DFT results

| crystal | system | method | remark | infrared intensity I_⊥ (per cell, field perpendicular to the surface plane) [km/mol] |
|---|---|---|---|---|
| (101) surface of α-cristobalite SiO2 with 4.9 Q³ silanols/nm² | band of the O-H stretch of weakly hydrogen-bonded OH bonded to B (one mode per cell) at the reacting site before the step B-O-H* + Hf(NMe2)4 → B-O-Hf(NMe2)3* + HNMe2 (earlier: BCl3 binds at O-H and loses Cl as HCl, then H2O replaces the grafted group's Cl with OH, releasing HCl (twice)), simulation cell of 1.6 nm² | r2SCAN+rVV10 | not checked against measurements | 33 |